1. orthorhombic ordered Ge$_{0.25}$Si$_{0.75}$O$_{2}$ in Cmmm, No. 65, -0.8% biaxial strain in the (001) plane: rigid-ion Morse (force field) energy relative to the unstrained cell 1.513 meV/atom, mean in-plane stress, positive in tension -3.606 GPa
2. orthorhombic CoPW in Pnma, No. 62, +2% uniaxial strain along [010]: PET-OMat-S (machine-learned potential) energy relative to the unstrained cell 3.078 meV/atom, uniaxial stress, positive in tension 4.093 GPa
3. hexagonal AgIn in P-6m2, No. 187, +1.5% biaxial strain in the (0001) plane: r²SCAN+rVV10 (remark: doubtful) energy relative to the unstrained cell 3.340 meV/atom
4. trigonal CuGaS$_{2}$ in P3m1, No. 156, -1% biaxial strain in the (10-10) plane: DFT (PBE) energy relative to the unstrained cell 1.470 meV/atom, mean in-plane stress, positive in tension -1.236 GPa
5. MoS2, sheet, +0.8% biaxial strain in its plane: PET-OMAD-S (machine-learned potential) energy relative to the unstrained cell 1.819 meV/atom, mean in-plane stress, positive in tension 1.270 N/m
6. CuFeCoAu in Pmm2, +0.8% biaxial strain in the (001) plane: EAM (force field) energy relative to the unstrained cell 0.440 meV/atom, mean in-plane stress, positive in tension 0.702 GPa
7. trigonal CdMgO$_{6}$Zn$_{4}$ in P3m1, No. 156, +1.5% uniaxial strain along [1-100]: MACE-MPA-0 (machine-learned potential) energy relative to the unstrained cell 0.906 meV/atom, uniaxial stress, positive in tension 1.495 GPa
8. orthorhombic CaF$_{4}$Mg in Cmmm, No. 65, +3.6% uniaxial strain along [100], other dimensions held: DFT (PBE) energy relative to the unstrained cell 7.527 meV/atom, uniaxial stress, positive in tension 5.272 GPa